Calculated properties

Task: estimate the PET-MAD-S 1.6 (machine-learned potential) result for trigonal HfSi5C4Ge2 [P3m1].
Answer: ΔEf 0.12 eV per atom

Task: estimate the LAK result for Ru4Al3Ge [Im-3m].
Answer: density of states N(E) averaged over approximately EF ± 0.4 eV 0.629 states/eV per atom and excess enthalpy over a mechanical mixture of Pm-3m RuAl and Pm-3m RuGe -49.57 meV per atom